Computed values

compound; symmetry; system; functional; remark; result
4H-SiC; P6₃mc, No. 186; vanadium atom occupying a silicon lattice site paired with a carbon interstitial, 4H polytype, charge +2, Cs symmetry, local vibrational mode: the 3rd highest of 3 found about its light atoms, mostly of atoms other than the defect's C, in a phonon gap; DFT (r2SCAN); "its lab check passed, but had no case like this; further local modes may be missing"; "harmonic wavenumber 646 cm-1; harmonic wavenumber (¹³C in place of ¹²C at the defect's C) 645 cm-1"
α-cristobalite SiO2(101) with 4.9 single silanols per nm²; -; "band of the O-H stretch of weakly hydrogen-bonded OH bonded to Si (the higher in wavenumber of 2 such; 2 modes per cell) at the reacting site before the step O-H* + HfCp(NMe2)3 → O-Hf(C5H5)(NMe2)2* + HNMe2, 1.6 nm² cell"; rev-vdW-DF2; such values missed their lab check in r2SCAN+rVV10; harmonic wavenumber (intensity-weighted mean) 3623 cm-1
Si(100)-(2×1), with one H on each dimer atom; -; "band of the Si-H stretch of SiH bonded to three Si (the 3rd highest in wavenumber of 3 such; one mode per cell) at the reacting site after the step Si-H* + Ir(acac)3 → Si-Ir(acac)2* + Hacac, 1.2 nm² cell"; r2SCAN+rVV10; the product may have lower forms; "harmonic wavenumber 2129 cm-1; anharmonic wavenumber (Morse estimate) 2048 cm-1; harmonic wavenumber with D in place of H 1531 cm-1"
wurtzite GaN; P63mc; Mn on Ga's site next to P on N's site, charge +1, Cs but nearly C3v symmetry, local vibrational mode: the 3rd highest of 3, in a phonon gap; RPBE at r2SCAN's lattice; its lab check passed, but had no case like this; harmonic wavenumber 423 cm-1
surface-hydroxylated α-Al₂O₃(0001) with bridge-bonded OH at an areal density of 15.3 nm⁻²; -; "band of the bend of CH bonded to two C and Ru (mixed with the C-C stretch of CH bonded to two C and Ru; umbrella of CH3 bonded to C; the highest in wavenumber of 5 such; 2 modes per cell) at the reacting site after the step O-H* + Ru(EtCp)2 → O-Ru(EtCp)* + EtCpH, cell area 1.4 nm²"; r2SCAN+rVV10; "such values missed their lab check in r2SCAN+rVV10; the product may have lower forms"; harmonic wavenumber (intensity-weighted mean) 1386 cm-1
a-HfO₂ with 6.7 surface OH sites per nm²; -; band of the antisymmetric Mo-O stretch of O bonded to Hf and Mo (one mode per cell) at the reacting site after the step O-H* + MoO2Cl2 → O-MoO2Cl* + HCl, cell area 1.2 nm²; rev-vdW-DF2; "such values missed their lab check in r2SCAN+rVV10; one small patch, and a learned potential made the glass; the product may have lower forms"; harmonic wavenumber 766 cm-1
bare Ru(0001) surface; -; "band of the bend of CH bonded to two C and Ru (mixed with the C-C stretch of CH bonded to two C and Ru; the 4th highest in wavenumber of 6 such; one mode per cell) at the reacting site before the step C5H5* → C5H4* + H* (earlier: Cp is adsorbed alone), cell area 1.0 nm²"; rev-vdW-DF2; such values missed their lab check in r2SCAN+rVV10; harmonic wavenumber 939 cm-1
a-InGaZnO₄, bare surface; -; "band of the Al-C stretch of CH3 bonded to Al (mixed with the motion of the slab's own bonds; one mode per cell) at the reacting site after the step AlMe2* → AlMe* + Me* (earlier: AlMe3 monomer dissociates at its bond to Me), cell area 1.2 nm²"; DFT (PBEsol); "such values missed their lab check in r2SCAN+rVV10; one small patch, and a learned potential made the glass; the product may have lower forms"; harmonic wavenumber 633 cm-1
InP; -; magnesium-phosphorus pair (Mg_In–P_In), charge +1, Cs symmetry, local vibrational mode: the highest of 12 found about its light atoms; HSE06 at r2SCAN's lattice; further local modes may be missing; harmonic wavenumber (64-site cell, one k-point) 416 cm-1
NH₂/H-terminated AlN(101̄0) (one NH₂ on each surface Al, one H on each surface N); -; "band of the rock of CH3 bonded to N (the 2nd highest in wavenumber of 3 such; 3 modes per cell) at the reacting site after the step N-H* + Hf(NMe2)4 → N-Hf(NMe2)3* + HNMe2, cell area 0.9 nm²"; DFT (PBEsol); the product may have lower forms; harmonic wavenumber (intensity-weighted mean) 1122 cm-1
wurtzite BeO; P63mc; F on O's site next to interstitial H, charge 0, Cs symmetry, local vibrational mode: the highest of 3, an asymmetric Be-H-Be stretch; RPBE at r2SCAN's lattice; rough, as the stretch pulls hard on its neighbours; harmonic wavenumber 2435 cm-1
bare Mo(110); -; "band of the bend of CH bonded to two C and Co (the 5th highest in wavenumber of 6 such; 2 modes per cell) at the reacting site after the step CoCp(CO)2 → Co(C5H5)(CO)* + CO*, 1.1 nm² cell"; rev-vdW-DF2; "such values missed their lab check in r2SCAN+rVV10; the product may have lower forms"; harmonic wavenumber (intensity-weighted mean) 887 cm-1
β-Si₃N₄(0001) with 6.0 NH₂/nm² and 6.0 NH/nm²; -; band of the bend of NH bonded to two Si (2 modes per cell) at the reacting site before the step Ru(dmbd)(CO)3 → Ru(dmbd)(CO)2* + CO (dmbd = 2,3-dimethylbutadiene), cell area 1.5 nm²; r2SCAN+rVV10; such values missed their lab check in r2SCAN+rVV10; "harmonic wavenumber (intensity-weighted mean) 1215 cm-1; harmonic wavenumber with D in place of H 1031 cm-1"
bare Ta(110) surface; -; "band of the symmetric Ta-C stretch of CH bonded to two C and two Ta (the lower in wavenumber of 2 such; 2 modes per cell) at the reacting site after the step RuCp2 → Ru(C5H5)* + C5H5*, cell area 1.2 nm²"; r2SCAN+rVV10; "such values missed their lab check in r2SCAN+rVV10; the product may have lower forms"; "harmonic wavenumber (intensity-weighted mean) 330 cm-1; harmonic wavenumber with D in place of H 316 cm-1"
zinc-blende GaAs; F-43m; C on As's site next to a vacancy of As, charge +2, Cs symmetry, local vibrational mode: the 3rd highest of 3, mainly a stretch of Ga-C; RPBE at r2SCAN's lattice; -; harmonic wavenumber (64-site cell, one k-point) 500 cm-1
bare Ir(111) surface; -; band of the symmetric Ir-Si stretch of SiH bonded to three Ir (one mode per cell) at the reacting site after the step SiH3* → SiH2* + H* (earlier: SiH4 dissociates at its bond to H), cell area 1.0 nm²; DFT (PBEsol); "such values missed their lab check in r2SCAN+rVV10; one H had left the Si atom beforehand, which the equation doesn't show; the product may have lower forms"; harmonic wavenumber 451 cm-1
zinc-blende SiGe; -; phosphorus-oxygen pair (P_Ge–Oᵢ), an ordered alloy, charge +1, Cs symmetry, local vibrational mode: the 2nd highest of 7; HSE06 at r2SCAN's lattice; -; harmonic wavenumber (64-site cell, one k-point) 513 cm-1
A-type La₂O₃; -; oxygen interstitial, charge 0, at a 6-fold site of O, Ci but nearly C2h symmetry, local vibrational mode: the only one, mainly a stretch of O-O; PBEsol at r2SCAN's lattice; its lab check passed, but had no case like this; harmonic wavenumber 912 cm-1
alpha-quartz GeO2; P3121; P on Ge's site next to Y on Ge's site, charge 0, C1 symmetry, local vibrational mode: the highest of 9, mainly a stretch of O-P; PBEsol at r2SCAN's lattice; its lab check passed, but had no case like this; harmonic wavenumber 1163 cm-1
2H-MoS₂; P6₃/mmc, No. 194; carbon-fluorine pair (C_S–F_S), 2H polytype, at the measured lattice, charge -1, Cs symmetry, local vibrational mode: the 3rd highest of 4; hybrid DFT (HSE06); -; harmonic wavenumber 624 cm-1
amorphous Si₂N₂O with surface NH₂ (1.7 nm⁻²), OH (3.4 nm⁻²) and NH (3.4 nm⁻²); -; band of the O-H stretch of weakly hydrogen-bonded OH bonded to Si (one mode per cell), cell area 1.2 nm²; r2SCAN+rVV10; "such values missed their lab check in r2SCAN+rVV10; one small patch, and a learned potential made the glass"; "harmonic wavenumber 3750 cm-1; harmonic wavenumber with D in place of H 2730 cm-1"
bare Rh(111); -; "band of the skeletal bend at Ni bonded to three C and three Rh (mixed with the skeletal bend at C bonded to Ni and O; Rh-C stretch of C bonded to Ni, O and Rh; one mode per cell) at the reacting site after the step Ni(CO)4 → Ni(CO)3* + CO*, 1.0 nm² cell"; r2SCAN+rVV10; "such values missed their lab check in r2SCAN+rVV10; the product may have lower forms"; harmonic wavenumber 487 cm-1
beta-Ga₂O₃; -; nitrogen-zinc pair (N_O–Zn_Ga), charge +2, at a 4-fold site of Ga and a 3-fold site of O, C1 symmetry, local vibrational mode: the only one, mainly a stretch of O-N; HSE06 at r2SCAN's lattice; its lab check passed, but had no case like this; harmonic wavenumber 1438 cm-1
bare Cu(111) surface; -; band of the antisymmetric Ru-C stretch of CH bonded to two C and Ru (2 modes per cell) at the reacting site after the step RuCp2 → Ru(C5H5)* + C5H5*, cell area 0.9 nm²; rev-vdW-DF2; "such values missed their lab check in r2SCAN+rVV10; the product may have lower forms"; harmonic wavenumber (intensity-weighted mean) 381 cm-1